Calculated properties

| Formula | System | Method | Remark | Result |
|---|---|---|---|---|
| amorphous SiO2 with 4.1 OH per nm² | reaction O-H* + Hf(NMe2)4 → O-Hf(NMe2)3* + HNMe2 (Hf(NMe2)4 = tetrakis(dimethylamido)hafnium) at a full inhibitor layer of 1,2,4-triazole (bound by triazole + OH* → C2H2N3* + H2O; 3.4 per nm²), 1.45 nm² cell | optB88-vdW//r2SCAN+rVV10 | not checked against measurements; one patch of a glass that a learned potential made; other bonds change too; the slab has a lower form | energy change of reaction from isolated reactants to adsorbed products -2.06 eV; ΔE, separated reactants → separated products -1.47 eV |
| elementary step Mo(CO)2(NO)* + * → Mo(CO)(NO)* + CO* on Mo(321) | - | r2SCAN+rVV10//rev-vdW-DF2 | this method puts whole depositions too far uphill | reaction energy relative to isolated adsorbed species, without coadsorbate interactions 0.01 eV |